compound, space group, theory, result
Sr2ZnIn7, P-4m2, r²SCAN, Bader volume averaged over Sr sites 22.3 Å3; Bader volume averaged over Zn sites 22.9 Å3; Bader volume averaged over In sites 30.0 Å3
monoclinic CdCl5MnTl, C2/c, r2SCAN+U+rVV10, Bader volume averaged over Tl sites 31.5 Å3; Bader volume averaged over Cd sites 16.0 Å3; Bader volume averaged over Mn sites 14.2 Å3; Bader volume averaged over Cl sites 31.7 Å3
monoclinic AsIrSb, P21/c, r²SCAN, Bader volume averaged over Ir sites 20.1 Å3; Bader volume averaged over Sb sites 20.9 Å3; Bader volume averaged over As sites 19.0 Å3
orthorhombic Al5Fe6Nb, Immm, r²SCAN, Bader volume averaged over Nb sites 13.8 Å3; Bader volume averaged over Fe sites 17.0 Å3; Bader volume averaged over Al sites 7.5 Å3